{"compound": "iron ruthenium silicide (FeRu3Si4)", "space_group": "R-3m, rhombohedral", "system": "(01-15)-oriented surface, no spin", "method": "r2SCAN meta-GGA", "workfunction [eV]": 4.73}
{"compound": "magnesium rhodium silicide (Mg2RhSi2)", "space_group": "C2/m, monoclinic", "system": "(20-1)-oriented surface", "method": "r2SCAN meta-GGA", "workfunction [eV]": 3.44}